First-principles data

formula, symmetry, theory, result
Sc3Ni2Al, "Fd-3m, #227", r2SCAN, "ε″ (interband, 0.5 eV) 74; ε″ (interband, 0.75 eV) 47; ε″ (interband, 1 eV) 39; ε″ (interband, 1.25 eV) 32; ε″ (interband, 1.5 eV) 33; ε″ (interband, 2 eV) 20"
Pt7Ag6, R-3m, r2SCAN, "ε″ (interband, 0.5 eV) 103; ε″ (interband, 0.75 eV) 62; ε″ (interband, 1 eV) 44; ε″ (interband, 1.25 eV) 39; ε″ (interband, 1.5 eV) 26; ε″ (interband, 2 eV) 19"
Zr4CoSi, "P4/mcc, #124", r2SCAN, "ε″ (interband, 3 eV) 15; ε″ (interband, 5 eV) 8.5"
Ba5Ge2Si, I4/mcm, r2SCAN, "ε″ (interband, 3 eV) 10; ε″ (interband, 5 eV) 5.5"
Sr2Pd4Sn3Sb, "P-4m2, #115", r2SCAN, "ε″ (interband, 3 eV) 5.7; ε″ (interband, 5 eV) 7.1"
La3PdN, "Pnma, #62", r2SCAN, "ε″ (interband, 0.5 eV) 59; ε″ (interband, 0.75 eV) 36; ε″ (interband, 1 eV) 31; ε″ (interband, 1.25 eV) 22; ε″ (interband, 1.5 eV) 15; ε″ (interband, 2 eV) 11"
Li2Pt3Sb2, R3m, r2SCAN, "ε″ (interband, 0.5 eV) 71; ε″ (interband, 0.75 eV) 51; ε″ (interband, 1 eV) 32; ε″ (interband, 1.25 eV) 25; ε″ (interband, 1.5 eV) 22; ε″ (interband, 2 eV) 11"
full-Heusler LiRhGa2, -, r2SCAN, "ε″ (interband, 3 eV) 13; ε″ (interband, 5 eV) 5.4"
ordered Mg0.5Zn0.5, "Pm-3m, #221", r2SCAN, "ε″ (interband, 3 eV) 7.0; ε″ (interband, 5 eV) 1.3"
LaYAl3, "Cmcm, #63", r2SCAN, "ε″ (interband, 3 eV) 10; ε″ (interband, 5 eV) 10"
WNi2Ir, "Pmmn, #59", r2SCAN, "ε″ (interband, 0.5 eV) 69; ε″ (interband, 0.75 eV) 50; ε″ (interband, 1 eV) 42; ε″ (interband, 1.25 eV) 37; ε″ (interband, 1.5 eV) 39; ε″ (interband, 2 eV) 41"
Mg3Ga4Al7, C2/m, r2SCAN, "ε″ (interband, 0.5 eV) 109; ε″ (interband, 0.75 eV) 100; ε″ (interband, 1 eV) 81; ε″ (interband, 1.25 eV) 64; ε″ (interband, 1.5 eV) 54; ε″ (interband, 2 eV) 38"
Mg4Ni, "I4/m, #87", r2SCAN, "ε″ (interband, 3 eV) 8.9; ε″ (interband, 5 eV) 1.9"
Ag4Al, P213, r2SCAN, "ε″ (interband, 0.5 eV) 136; ε″ (interband, 0.75 eV) 66; ε″ (interband, 1 eV) 70; ε″ (interband, 1.25 eV) 40; ε″ (interband, 1.5 eV) 33; ε″ (interband, 2 eV) 22"
Cs4AgAu3, Pmm2, r2SCAN, "ε″ (interband, 0.5 eV) 3.2; ε″ (interband, 0.75 eV) 5.8; ε″ (interband, 1 eV) 6.3; ε″ (interband, 1.25 eV) 5.8; ε″ (interband, 1.5 eV) 6.7; ε″ (interband, 2 eV) 7.4"
Sc5SnSe4, I4/m, r2SCAN, "ε″ (interband, 3 eV) 7.7; ε″ (interband, 5 eV) 7.3"